r2SCAN+rVV10 gives ZrHfSr2O6 (space group P4/mbm) (remark: doubtful: it includes the strain energy of another functional's geometry) an energy relative to the I4/m order of 0.099 meV/atom.
PBE0@PBE predicts that paraelectric NbLiO3 (space group R-3c) has a calculated smallest direct gap of 5.185 eV. When NbLiO3 (R3c) is measured, the smallest direct gap is 4.0 eV (single crystal, 298 K, direct transition).
PET-MAD-S 1.6 (machine-learned potential) gives GeBi2SeTe3 (space group Imm2) a lowest optical phonon at the zone centre (negative if imaginary) of -104.8 cm⁻¹.
DFT (LDA) predicts that MnS (space group P6_3/mmc) (P = 2 GPa) has a net magnetic moment of 0.98 μB per atom.